Computed values

| compound | space group | case | theory | remark | result |
|---|---|---|---|---|---|
| Ge(100)-(2×1) with one H on each dimer atom and adsorbed RuO4 | - | coverage 0.78 per nm², reacted: split into GeRuO3H (with GeH from the surface, on Ge) and O (on Ge), 1 Ru-O bond opened | rev-vdW-DF2//r2SCAN+rVV10 | not checked against measurements; other products may be lower | reactive adsorption energy from the gas (negative if exothermic) -3.35 eV |
| a-InGaZnO4 with OH coverage of 6.9 nm⁻² | - | C atom (in C8H19N2Ta; bonded to 2 H, N and C; one of 2 alike) of the adsorbed product of the step O-H* + O-Ta(NtBu)(NEt2)2* → (O)2Ta(NtBu)(NEt2)* + HNEt2 (earlier: Ta(NtBu)(NEt2)3 binds at O-H and loses NEt2 as HNEt2), surface coverage 0.86 nm⁻² | r2SCAN+rVV10 | one small patch, and a learned potential made the glass; the surface is metastable, as it has a lower form; the product may have lower forms | shortest bond length C-H 1.09 Å; longest bond length C-H 1.10 Å; bond length C-N 1.47 Å; bond length C-C 1.52 Å; height above the adsorbate-free surface's top heavy atom 3.7 Å |
| ordered AlSb0.125As0.875 | F-43m | Na interstitial defect, ordered alloy | r2SCAN | - | Bader charge of the Na atom (defect charge +1) 0.79 e |
| amorphous In-Ga-Zn oxide (In:Ga:Zn = 2:3:1) | - | Ga atom (with a share of the trapped electrons; neighbours O at 1.86, 1.90 and 1.91 Å; nearest metal In at 2.61 Å; 1.95 Å from the defect) at an O vacancy with one H 4.2 Å away (charge -1; as H on metal; the missing O was bonded to 2 In and 2 Ga; the metals nearest to the vacant site are In at 1.6 Å, Zn at 1.8 Å, Ga at 1.9 Å, Ga at 3.1 Å and Ga at 3.6 Å) | HSE06 on r2SCAN geometries | such values missed their lab check; a learned potential made the glass; it may ionize in a larger cell; metals trap two of the electrons, and in HSE06 such forms are almost never as stable as charge +1 | quadrupole coupling C_Q of ⁷¹Ga -14.5 MHz; field-gradient asymmetry η 0.54 |